compound	space group	method	result
MgTi$_2$(PO$_4$)$_3$	R$\bar{3}$c	r2SCAN+U	Bader partial charge averaged over Mg sites 1.80 e; Bader partial charge averaged over Ti sites 2.34 e; Bader partial charge averaged over P sites 3.91 e; Bader partial charge averaged over O sites -1.52 e
ScPtGa$_4$	Cmcm	DFT (r2SCAN)	reflectance at a wavelength of 450 nm 61 %; reflectance at a wavelength of 550 nm 60 %; reflectance at a wavelength of 633 nm 61 %; reflectance at a wavelength of 650 nm 60 %
Nb$_2$Ni$_9$Ga	P4/mmm	DFT (r2SCAN)	imaginary dielectric function ε$_2$ (interband only) at 0.5 eV 26; imaginary dielectric function ε$_2$ (interband only) at 0.75 eV 38; imaginary dielectric function ε$_2$ (interband only) at 1 eV 43; imaginary dielectric function ε$_2$ (interband only) at 1.25 eV 58; imaginary dielectric function ε$_2$ (interband only) at 1.5 eV 54; imaginary dielectric function ε$_2$ (interband only) at 2 eV 38
NaBaLaCl$_6$	P$\bar{3}$1c	r2SCAN+rVV10	minimum sodium–chlorine bond distance d$_{min}$ 2.77 Å; minimum lanthanum–chlorine bond distance d$_{min}$ 2.79 Å; minimum barium–chlorine bond distance d$_{min}$ 3.07 Å
SrFe$_2$In$_9$	P6/mmm	DFT (r2SCAN)	11 component of the elastic stiffness tensor in Voigt notation 85.5 GPa; 12 component of the elastic stiffness tensor in Voigt notation 46.8 GPa; 13 component of the elastic stiffness tensor in Voigt notation 27.3 GPa; 33 component of the elastic stiffness tensor in Voigt notation 75.8 GPa; 44 component of the elastic stiffness tensor in Voigt notation 30.2 GPa
SrPd$_4$Ga$_2$Al	R$\bar{3}$m	DFT (r2SCAN)	4d-projected local density of states at the Fermi level per eV per strontium atom 0.64; 4d-projected local density of states at the Fermi level per eV per palladium atom 0.23; 4s-projected local density of states at the Fermi level per eV per gallium atom 0.078; 4p-projected local density of states at the Fermi level per eV per gallium atom 0.48; 3p-projected local density of states at the Fermi level per eV per aluminum atom 0.26
NbPd5Cu2	I4/mmm	DFT (r2SCAN)	minimum palladium–copper bond distance d$_{min}$ 2.61 Å; minimum niobium–palladium bond distance d$_{min}$ 2.75 Å; closest Pd–Pd contact distance 2.75 Å
Y$_2$GeSb	Cmcm	r2SCAN+rVV10	small-sphere absorption in water over the 400–700 nm range 12 μm²/μm³; small-sphere absorption in water over the 700–1350 nm range 6.7 μm²/μm³